First-principles data

With r²SCAN, we obtain for Cl at the [1-10] Σ11 (113) symmetric tilt grain boundary in bcc Mo (on a Mo site at a distance of 1.8 Å from the grain boundary plane, 1 solute atom per 0.99 nm² of boundary) (remark: this method missed its lab check; the solute relaxes over 1 Å off that site) a segregation energy from a substitutional site in bulk Mo (negative if bound) of -2.03 eV.